First-principles data

Tm-doped tetragonal (P42/nmc) Hf$_{0.5}$Zr$_{0.5}$O$_{2}$ with Tm on 18.8% of cation sites and compensating vacancies on 4.69% of O sites, zero external stress, random alloy modelled by one Hf$_{13}$Zr$_{13}$Tm$_{6}$O$_{61}$ SQS
functional: r2SCAN+rVV10
remark: nearer to cubic than to tetragonal
volume per cation site: 33.52 Å³

wurtzite Al$_{0.67}$Sc$_{0.33}$N with 16.7% Ga on the cation sublattice, zero stress, single Al$_{24}$Sc$_{16}$Ga$_{8}$N$_{48}$ SQS, lowest-energy unconstrained switching path found, 48 f.u. reversed
functional: r2SCAN+rVV10
volume per cation site (at the transition state): 23.62 Å³
c/a ratio (at the transition state): 1.530
calculated band gap (at the transition state): 3.28 eV

Mg-doped monoclinic Hf$_{0.5}$Zr$_{0.5}$O$_{2}$ (P21/c) with Mg on 3.12% of cation sites and charge-compensating vacancies on 1.56% of O sites, epitaxially strained to the (001) plane of the polar phase at +2% biaxial strain, in its own lowest-energy orientation, single Zr$_{16}$Hf$_{15}$MgO$_{63}$ SQS
functional: r2SCAN+rVV10
volume per cation site: 34.77 Å³
mean in-plane stress (positive if tensile): 0.0 GPa

polar Pca2₁ phase of HfO$_{2}$ with 3.12 cat.% Ba and compensating vacancies on 1.56% of O sites, epitaxially strained to the (001) plane of the polar phase at -2% biaxial strain, in its own lowest-energy orientation, single Hf$_{31}$BaO$_{63}$ SQS
functional: r2SCAN+rVV10
volume per cation site: 33.36 Å³
mean in-plane stress (positive if tensile): -0.7 GPa

polar Pca2₁ phase of ZrO$_{2}$ with 6.25 cat.% Ni and compensating vacancies on 3.12% of O sites, zero stress, single Zr$_{30}$Ni$_{2}$O$_{62}$ SQS, lowest-energy unconstrained switching path found, 32 f.u. reversed
functional: r2SCAN+rVV10
volume per cation site (at the transition state): 33.72 Å³
calculated band gap (at the transition state): 2.02 eV

polar orthorhombic (Pca21) HfO2 with Ce on 6.25% of the cation sites, (001) film at 0% biaxial strain, one quasi-random Hf30Ce2O64 cell
functional: r2SCAN+rVV10
volume per cation site: 33.61 Å³
mean polar displacement of the anions from their fluorite sites: 0.279 Å
mean in-plane stress (positive if tensile): 0.0 GPa

wurtzite GaN with Sc on 25% of the cation sites, (0001) film at 0% biaxial strain, one quasi-random Ga36Sc12N48 cell
functional: r2SCAN+rVV10
volume per cation site: 24.00 Å³
c/a ratio: 1.589
mean internal parameter u: 0.3835
mean in-plane stress (positive if tensile): 0.0 GPa

polar orthorhombic (Pca21) ZrO2 with Ca on 3.12% of the cation sites and compensating vacancies on 1.56% of the O sites, (111) film at +2% biaxial strain, one quasi-random Zr31CaO63 cell, uniform polarization reversal with oxygen crossing the cation planes, through Pbcm
functional: r2SCAN+rVV10
volume per cation site (at the transition state): 34.26 Å³
calculated band gap (at the transition state): 3.86 eV

wurtzite GaN with 16.7% Dy on the cation sublattice, zero stress, single Ga$_{40}$Dy$_{8}$N$_{48}$ SQS, lowest-energy unconstrained switching path found, 48 f.u. reversed
functional: r2SCAN+rVV10
remark: 4f levels left out
volume per cation site (at the transition state): 25.00 Å³
c/a ratio (at the transition state): 1.604
calculated band gap (at the transition state): 2.02 eV

wurtzite ZnO with 41.7% Be on the cation sublattice, zero stress, single Zn$_{28}$Be$_{20}$O$_{48}$ SQS, lowest-energy unconstrained switching path found, 48 f.u. reversed
functional: r2SCAN+rVV10
volume per cation site (at the transition state): 19.60 Å³
c/a ratio (at the transition state): 1.684
calculated band gap (at the transition state): 2.51 eV

co-substituted layered hexagonal Al$_{0.75}$Sc$_{0.25}$N (no buckling allowed) with Mg at a cation fraction of 2.08% and O at an anion fraction of 2.08%, zero external stress, random alloy modelled by one Al$_{35}$Sc$_{12}$MgN$_{47}$O SQS
functional: r2SCAN+rVV10
volume per cation site: 21.25 Å³
c/a ratio: 1.252

wurtzite GaN with Zn on 33.3% of the cation sites and Ta on 16.7% of the cation sites, stress-free, one quasi-random Ga24Zn16Ta8N48 cell, lowest unconstrained path found for polarization reversal in 48 formula units
functional: r2SCAN+rVV10
volume per cation site (at the transition state): 24.50 Å³
c/a ratio (at the transition state): 1.619
calculated band gap (at the transition state): 1.61 eV

polar Pca2₁ phase of ZrO$_{2}$ with 3.12 cat.% Sr and compensating vacancies on 1.56% of O sites, -1% biaxially strained (111) film, disorder represented by a single Zr$_{31}$SrO$_{63}$ SQS, concerted polarization flip via Pbcm as the oxygens pass between cations from one side of their plane to the other
functional: r2SCAN+rVV10
volume per cation site (at the transition state): 33.20 Å³
calculated band gap (at the transition state): 3.81 eV

wurtzite ZnO with 8.33% Be on the cation sublattice, zero external stress, random alloy modelled by one Zn$_{44}$Be$_{4}$O$_{48}$ SQS
functional: r2SCAN+rVV10
volume per cation site: 22.40 Å³
c/a ratio: 1.612
mean internal parameter u: 0.3796

wurtzite AlN with Sc on 25% of the cation sites, with the dopants filling adjacent basal planes in turn, stress-free, Al36Sc12N48 cell, lowest unconstrained path found for polarization reversal in 48 formula units
functional: r2SCAN+rVV10
volume per cation site (at the transition state): 23.08 Å³
c/a ratio (at the transition state): 1.644
calculated band gap (at the transition state): 3.44 eV

co-substituted orthorhombic HfO$_{2}$ (space group Pbcn, No. 60) with cation-site occupancies of 12.5% Al and 6.25% Ti and 3.12% of the O sublattice unoccupied to balance the charge, zero external stress, random alloy modelled by one Hf$_{26}$Al$_{4}$Ti$_{2}$O$_{62}$ SQS
functional: r2SCAN+rVV10
volume per cation site: 34.79 Å³